Zn-doped AlP (F-43m, 7.6×10²⁰ cm⁻³, 3.12% of Al sites substituted), periodic dopants in the neutral charge state, lattice vectors of the r2SCAN-relaxed undoped host | r²SCAN (remark: not checked against measurements) | mean linear lattice strain if the cell were freed -0.014 % | linear lattice strain per dopant density -0.19 Å³ | computed change in the band gap from the dopants' lattice strain alone -0.001 eV
Cu-doped CdTe (F-43m, 4.5×10²⁰ cm⁻³, 3.12% of Cd sites substituted), host at its undoped r2SCAN+rVV10 lattice constants, with regularly spaced neutral dopants | r²SCAN (remark: not checked against measurements) | mean linear lattice strain if the cell were freed -0.364 % | linear lattice strain per dopant density -8.07 Å³ | computed change in the band gap from the dopants' lattice strain alone 0.035 eV
cubic BN (F-43m) with Ge on 6.25% of the B sites (5.3×10²¹ cm⁻³), periodic array of neutral dopants, at the undoped r2SCAN lattice | r²SCAN (remark: not checked against measurements) | mean linear lattice strain if the cell were freed 1.834 % | linear lattice strain per dopant density 3.45 Å³ | computed change in the band gap from the dopants' lattice strain alone -0.072 eV
heavily tin-doped InP (F-43m, 1.2×10²¹ dopant atoms/cm³ on 6.25% of the phosphorus sites), host at its undoped r2SCAN+rVV10 lattice constants, with regularly spaced neutral dopants | r²SCAN (remark: not checked against measurements) | mean linear lattice strain if the cell were freed 0.675 % | linear lattice strain per dopant density 5.51 Å³ | computed change in the band gap from the dopants' lattice strain alone -0.118 eV